DFT results

With DFT (r2SCAN), we obtain for tetragonal PtFe2Cr (#139) an average atomic basin volume of chromium from Bader analysis of 10.5 Å3, an average atomic basin volume of iron from Bader analysis of 11.5 Å3 and an average atomic basin volume of platinum from Bader analysis of 19.6 Å3.